- the gas-phase ligand exchange BBr3 + SiH2Cl2 → BHBr2 + SiHBrCl2: ωB97X-D3(BJ) ΔSr(T = 298 K, P = 1 bar) 14.9 J/(mol K), ΣZPE(products) − ΣZPE(reactants) 2.5 kJ mol⁻¹
- SnH3(CH3) + BH3 → SnH4 + BH2CH3 (gas-phase ligand exchange): ωB97X-D3(BJ) ΔSr(T = 298 K, P = 1 bar) 4.3 J/(mol K), ΣZPE(products) − ΣZPE(reactants) -1.0 kJ mol⁻¹
- gas-phase conversion of VOCl3 to VO(SiCl3)Cl2 via silylation by SiHCl3 with release of HCl: ωB97X-D3(BJ) (remark: a species has a lower, rearranged form) ΔSr(T = 298 K, P = 1 bar) -8.3 J/(mol K), ΣZPE(products) − ΣZPE(reactants) -7.5 kJ mol⁻¹
- the gas-phase abstraction Rh(MeCp)(chd) + CH3 → Rh(cyclo[C(CH2)CHCHCHCH])(chd) + CH4, chd: 1,3-cyclohexadiene: ωB97X-D3(BJ) ΔSr(T = 298 K, P = 1 bar) -7.0 J/(mol K), ΣZPE(products) − ΣZPE(reactants) 3.4 kJ mol⁻¹
- gas-phase proton-transfer reaction WCl5I + HI → WCl4I2 + HCl: ωB97X-D3(BJ) ΔSr(T = 298 K, P = 1 bar) -5.3 J/(mol K), ΣZPE(products) − ΣZPE(reactants) 1.5 kJ mol⁻¹
- gas-phase ligand exchange Pt(MeCp)(CH3)3 + AlH(CH3)2 → PtH(MeCp)(CH3)2 + Al(CH3)3: ωB97X-D3(BJ) ΔSr(T = 298 K, P = 1 bar) 5.4 J/(mol K)
- the gas-phase protolysis YCl3 + N2H4 → Y(NH2NH)Cl2 + HCl: ωB97X-D3(BJ) ΔSr(T = 298 K, P = 1 bar) -11.6 J/(mol K), ΣZPE(products) − ΣZPE(reactants) -12.7 kJ mol⁻¹
- gas-phase reaction TiPh(OMe)3 → Ti(OMe)3 + Ph: PBE0-D3(BJ) (remark: not checked against measurements) reaction entropy change at 298 K, 1 bar 181 J/(mol K)